Crystal; System; Theory; Remark; Quadrupole coupling C_Q of ¹¹⁵In [MHz]
low-density amorphous InGaZnO₄ (4.75 g/cm³); "In atom (bonded to 5 O; 2.78 Å from the defect) at interstitial H (charge -1; as a hydroxyl; nearest metals Zn at 2.3 Å, In at 2.6 Å, In at 2.7 Å, In at 2.8 Å and Ga at 2.9 Å)"; LAK on r2SCAN geometries; "such values missed their lab check, which had only other elements; a learned potential made the glass; metals trap two of the electrons, and in HSE06 such forms are almost never as stable as charge +1; includes a lasting rearrangement of the glass; the sign means little, as η is near 1"; -82